The band of the antisymmetric C-H stretch of CH3 bonded to N (the lower in wavenumber of 2 such; 2 modes per cell) at the reacting site after the step SiMe3(NMe2) → SiMe3* + NMe2* on bare Si(100), with buckled dimers (p(2×2)) (1.2 nm² cell) was studied in DFT (PBEsol) (remark: not checked against measurements; the product may have lower forms), where its infrared intensity (per cell, field normal to the surface) equals 20 km/mol.